Compound	Symmetry	System	Method	Result	lab value
Ta3ZnB8	P6/mmm	-	PBEsol	density 10.51 g/cc; mean nearest-neighbour (NN) spacing 1.987 Å; cell length a 3.060 Å; c lattice constant 13.54 Å; average distance from the Zn site to its 12 nearest neighbors 2.521 Å	-
VSiSb	P4/nmm	-	r2SCAN	density 6.809 g/cc; mean nearest-neighbour (NN) spacing 2.598 Å; cell length a 3.542 Å; c lattice constant 7.805 Å; average distance from the V site to its 9 nearest neighbors 2.687 Å	-
SnIn$_{2}$S	I$\bar{4}$2d	-	r2SCAN	density 5.083 g/cc; mean nearest-neighbour (NN) spacing 2.695 Å; cell length a 6.235 Å; c lattice constant 12.79 Å; mean bond length at the S site for 4-fold coordination 2.665 Å	-
Sn$_{3}$TiS$_{4}$Se$_{4}$	P3m1	-	r2SCAN+D3(BJ)	density 4.910 g/cc; mean nearest-neighbour (NN) spacing 2.544 Å; cell length a 7.411 Å; c lattice constant 6.031 Å; average distance from the Ti site to its 6 nearest neighbors 2.545 Å	-
AgHg2AlSe2S2	Cm	-	r2SCAN	density 6.217 g/cc; mean nearest-neighbour (NN) spacing 2.436 Å; cell length a 15.11 Å; b-axis length 4.065 Å; c lattice constant 7.141 Å; β (conventional cell) 112.6 deg	-
NbVTa2	Fm-3m	-	r2SCAN	density 12.42 g/cc; mean nearest-neighbour (NN) spacing 2.800 Å; cell length a 6.466 Å; average distance from the Ta site to its 8 nearest neighbors 2.800 Å	-
IrRu$_{3}$Hf$_{2}$Y$_{2}$	I4mm	-	r2SCAN	density 11.72 g/cc; mean nearest-neighbour (NN) spacing 2.828 Å; cell length a 4.657 Å; c lattice constant 13.47 Å; mean bond length at the Ir site for 13-fold coordination 3.025 Å; mean bond length at the Ru site for 13-fold coordination 3.018 Å	-
ordered SrZr$_{0.5}$Ti$_{0.5}$N$_{2}$	P4mm	-	r2SCAN	density 4.891 g/cc; mean nearest-neighbour (NN) spacing 2.121 Å; cell length a 3.958 Å; c lattice constant 8.028 Å; mean distance between the Sr site and its first-shell neighbors 3.013 Å	-
Hf2Ti2CN3	P3m1	-	r2SCAN	density 9.739 g/cc; mean nearest-neighbour (NN) spacing 2.187 Å; cell length a 3.070 Å; c lattice constant 10.58 Å; average distance from the Ti site to its 6 nearest neighbors 2.179 Å	-
B1 cadmium(II) oxide	-	-0.75% biaxial strain in the (110) plane	r2SCAN	density 8.243 g/cc; mean nearest-neighbour (NN) spacing 2.335 Å; smallest first-neighbour distance of oxygen 2.335 Å; longest O–neighbour distance in the first coordination sphere 2.354 Å; ε$_{zz}$ (z normal to the (110) plane) 0.793 %	unstrained CdO (rock-salt, Fm-3m): density = 8.15 g/cm³
MnVNb$_{2}$	Fm$\bar{3}$m	-	r2SCAN	density 8.159 g/cc; mean nearest-neighbour (NN) spacing 2.681 Å; cell length a 6.193 Å; average distance from the V site to its 8 nearest neighbors 2.681 Å	-
AuPdCa$_{2}$	Fm$\bar{3}$m	+1% biaxial strain in the (110) plane	r2SCAN	density 6.991 g/cc; mean nearest-neighbour (NN) spacing 3.072 Å; smallest first-neighbour distance of calcium 3.071 Å; longest Ca–neighbour distance in the first coordination sphere 3.115 Å; ε$_{zz}$ (z normal to the (110) plane) -0.898 %	-
full-Heusler AlFe$_{2}$Nb	Fm$\bar{3}$m	+1% biaxial strain in the (110) plane	HSE06	density 7.586 g/cc; mean nearest-neighbour (NN) spacing 2.531 Å; smallest first-neighbour distance of niobium 2.532 Å; longest Nb–neighbour distance in the first coordination sphere 2.556 Å; ε$_{zz}$ (z normal to the (110) plane) -0.516 %	-
In2PSb	C2/m	-	PBEsol	density 6.669 g/cc; mean nearest-neighbour (NN) spacing 2.807 Å; cell length a 6.818 Å; b-axis length 3.924 Å; c lattice constant 7.462 Å; β (conventional cell) 107.5 deg	-
BiAlMg$_{2}$O$_{6}$	R3	-	r2SCAN	density 5.904 g/cc; mean nearest-neighbour (NN) spacing 1.968 Å; cell length a 5.156 Å; c lattice constant 13.95 Å; mean distance between the Mg site and its first-shell neighbors 2.090 Å	-
Sn$_{2}$PtCuSr	I$\bar{4}$m2	-	r2SCAN	density 8.321 g/cc; mean nearest-neighbour (NN) spacing 2.822 Å; cell length a 4.617 Å; c lattice constant 10.93 Å; average distance from the Sn site to its 5 nearest neighbors 2.693 Å	-
Sn$_{2}$CGe	P6$_{3}$mc	-	r2SCAN	density 6.072 g/cc; mean nearest-neighbour (NN) spacing 2.330 Å; cell length a 3.923 Å; c lattice constant 13.22 Å; mean distance between the Sn site and its first-shell neighbors 2.315 Å	-
YLiSSe	R3m	-	HSE06	density 3.975 g/cc; mean nearest-neighbour (NN) spacing 2.749 Å; cell length a 3.976 Å; c lattice constant 18.94 Å; average distance from the Li site to its 6 nearest neighbors 2.783 Å	-
BiPtTe	Pmn2$_{1}$	-	r2SCAN	density 11.14 g/cc; mean nearest-neighbour (NN) spacing 2.745 Å; cell length a 4.251 Å; b-axis length 5.563 Å; c lattice constant 6.706 Å; average distance from the Bi site to its 4 nearest neighbors 2.852 Å	BiPtTe (maslovite, Pa-3): density = 11.81 g/cm³ (calculated from X-ray cell)
Sc$_{2}$TeS$_{2}$	Cc	-	r2SCAN	density 3.940 g/cc; mean nearest-neighbour (NN) spacing 2.576 Å; cell length a 6.610 Å; b-axis length 11.55 Å; c lattice constant 6.567 Å; β (conventional cell) 108.8 deg	-
Al5AgTaTi	P4/mmm	-	r2SCAN	density 6.055 g/cc; mean nearest-neighbour (NN) spacing 2.732 Å; cell length a 3.864 Å; c lattice constant 8.663 Å; average distance from the Ag site to its 12 nearest neighbors 2.851 Å	-
CaHOBr	P6$_{3}$mc	-	r2SCAN	density 3.282 g/cc; mean nearest-neighbour (NN) spacing 1.769 Å; cell length a 3.928 Å; c lattice constant 10.38 Å; average distance from the Ca site to its 3 nearest neighbors 2.350 Å	-
ordered Mg$_{0.75}$Zn$_{0.25}$S$_{0.5}$Te$_{0.5}$	C2	-	r2SCAN	density 3.563 g/cc; mean nearest-neighbour (NN) spacing 2.480 Å; cell length a 13.21 Å; b-axis length 6.010 Å; c lattice constant 5.979 Å; β (conventional cell) 116.1 deg	-
ordered Ba$_{0.5}$Sr$_{0.5}$CuGa	P$\bar{3}$m1	-	r2SCAN	density 5.383 g/cc; mean nearest-neighbour (NN) spacing 2.799 Å; cell length a 4.314 Å; c lattice constant 9.407 Å; average distance from the Cu site to its 3 nearest neighbors 2.491 Å	-
TaAu3	I4/mmm	-	r2SCAN	density 18.58 g/cc; mean nearest-neighbour (NN) spacing 2.845 Å; cell length a 4.304 Å; c lattice constant 7.446 Å; average distance from the Au site to its 12 nearest neighbors 2.911 Å	-
AlCuPtNb	F$\bar{4}$3m	-	r2SCAN	density 10.47 g/cc; mean nearest-neighbour (NN) spacing 2.692 Å; cell length a 6.216 Å; average distance from the Nb site to its 8 nearest neighbors 2.692 Å	-
InTlCaCl$_{4}$	Cm	-	r2SCAN	density 3.856 g/cc; mean nearest-neighbour (NN) spacing 2.816 Å; cell length a 13.28 Å; b-axis length 4.073 Å; c lattice constant 8.808 Å; β (conventional cell) 115.0 deg	-
ordered Mg$_{2}$Sn$_{0.5}$Ge$_{0.5}$O$_{4}$	F$\bar{4}$3m	-	r2SCAN	density 4.630 g/cc; mean nearest-neighbour (NN) spacing 1.918 Å; cell length a 8.423 Å; average distance from the Sn site to its 4 nearest neighbors 1.947 Å	-
Pb2AlTaO6	Fm-3m	-	HSE06	density 9.913 g/cc; mean nearest-neighbour (NN) spacing 2.105 Å; cell length a 7.837 Å; average distance from the Pb site to its 12 nearest neighbors 2.771 Å	-
GeS2	P21/c	-	r2SCAN+D3(BJ)	density 3.121 g/cc; mean nearest-neighbour (NN) spacing 2.221 Å; cell length a 6.122 Å; b-axis length 8.130 Å; c lattice constant 5.978 Å; β (conventional cell) 102.0 deg	GeS2 (β (low-temperature form)): density = 2.99 g/cm³
InAl4Sb5	I-4m2	-	r2SCAN	density 4.523 g/cc; mean nearest-neighbour (NN) spacing 2.693 Å; cell length a 4.421 Å; c lattice constant 31.24 Å; average distance from the Sb site to its 4 nearest neighbors 2.707 Å	-
Ba2AgAuP2	P-6m2	-	r2SCAN	density 6.833 g/cc; mean nearest-neighbour (NN) spacing 2.860 Å; cell length a 4.464 Å; c lattice constant 9.032 Å; average distance from the P site to its 3 nearest neighbors 2.577 Å	-